Formula, Symmetry, System, Theory, Remark, Result
beta-gallium(III) oxide, -, "vacancy–F defect pair (V_{Ga}–F_{O}), charge 0, spin 1, on the Ga site with 4 O at a mean 1.84 Å and the O site with 3 Ga at a mean 1.91 Å, about C1 symmetry, nucleus: Ga with 6 O at 1.89 to 2.03 Å, part of the defect, 3.69 Å from the atom with the most spin", HSE06, the isotropic part lacks core polarization, isotropic ⁶⁹Ga hyperfine coupling a -44.4 MHz; axial ⁶⁹Ga hyperfine coupling b (A∥ = a + 2b) -1.18 MHz
the reaction CH3OH* → CH2OH* + H* on Mo(110), -, -, optB88-vdW//rev-vdW-DF2, not checked against measurements, reaction energy (each species adsorbed separately) -0.47 eV
Ru(0001) (clean surface), -, "reaction [C6H17N2Si]* + Hf(OtBu)4 → OtBu* + [C6H17N2Si]Hf(OtBu)3* (Hf(OtBu)4 = tetrakis(tert-butoxo)hafnium) at a full inhibitor layer of bis(dimethylamino)dimethylsilane (bound by SiMe2(NMe2)2 → SiC6H17N2* + ½ H2; 1.9 per nm²), A = 1.57 nm² per cell", rev-vdW-DF2//r2SCAN+rVV10, "not checked against measurements; a structure isn't fully relaxed; from a constrained structure, not a true saddle", transition-state energy (relative to the separated reactants) 3.71 eV; activation barrier (from the adsorbed state) 4.47 eV
Nb on Hf's site beside a vacancy of S in free-standing monolayer 1T-HfS2, -, -, rev-vdW-DF2, a further charge may be stable, most stable charge with Fermi level in mid gap 1 e
SnTa₃S₆, P6₃/mcm, structure optimized with r2SCAN, LAK + Boltzmann transport with a constant mean free path, not checked against measurements, "transverse orbital magnetoresistance Δρ/ρ (averaged over three axes, with field times mean free path at 100 T nm) 2.6 %; transverse orbital magnetoresistance Δρ/ρ (averaged over three axes, with field times mean free path at 1000 T nm) 53 %; longitudinal orbital magnetoresistance Δρ/ρ (averaged over three axes, with field times mean free path at 100 T nm) 0.054 %; longitudinal orbital magnetoresistance Δρ/ρ (averaged over three axes, with field times mean free path at 1000 T nm) 0.36 %"
zinc-blende AlAs, F-43m, "W on Al's site, charge +1, 2 unpaired electrons, no free-carrier scattering, 1e20 defects/cm³", r2SCAN + T-matrix and Boltzmann transport, this method missed its lab check on dopants that give free carriers; the defect's scattering is probably a little low; leaves out scattering by the defect's spin or reorientation, lattice thermal conductivity at 300 K (free paths limited by boundaries to 20 nm) 6.90 W/(m K); lattice thermal conductivity at 300 K (free paths limited by boundaries to 100 nm) 13.5 W/(m K); lattice thermal conductivity at 300 K (free paths limited by boundaries to 1000 nm) 21.1 W/(m K)
body-centred cubic molybdenum (110) substrate with a thin melt-quenched Si₃N₄ coating, -, "surface cell of 112 Å², layer of 50 atoms/nm², ensemble average over 2 samples", r2SCAN + Boltzmann transport, this method missed its lab check; a learned potential made the layer, "diffuseness 1 - p of electron scattering (share of drift momentum lost, 0 if specular) 0.733; added resistivity times thickness per surface of a thick film (averaged over current directions) 7.72 μΩ cm nm; added resistivity times thickness per surface of a thick film (current along [001]) 9.19 μΩ cm nm; added resistivity times thickness per surface of a thick film (current along [1-10]) 6.26 μΩ cm nm"
rhodium metal (Rh), Fm3̄m, substitutional As (As_{Rh}), PBEsol + defect scattering theory, -, residual resistivity in the dilute limit 3.79 μΩ cm per at.%